First-principles data

rhombohedral RbK2Ag3P2 (R-3m) by r²SCAN+rVV10 shifted to the HSE06 gap → computed energy difference ΔE (absorption onset minus band gap) 0.02 eV, absorption threshold for vertical transitions at α = 10 μm⁻¹ 2.31 eV, absorption coefficient at 589 nm from direct transitions 5.7 per μm, limiting efficiency of a 0.5-micrometre-thick solar cell based on the direct absorption spectrum 27.8 %
intermetallic BaAu$_4$ (I4/mmm) by r2SCAN → ε″ (interband, 0.5 eV) 16, ε″ (interband, 0.75 eV) 16, ε″ (interband, 1 eV) 33, ε″ (interband, 1.25 eV) 44, ε″ (interband, 1.5 eV) 21, ε″ (interband, 2 eV) 11